Compound & Space group & Method & Result \\
\hline
europium manganese oxide EuMnO$_3$ & Pnma & RPBE & Eu spin magnetic moment m$_s$ 6.28 Bohr magnetons; Mn spin magnetic moment m$_s$ 2.90 Bohr magnetons \\
europium iridium germanide EuIrGe$_3$ & I4mm & revPBE & Eu spin magnetic moment m$_s$ 6.72 Bohr magnetons \\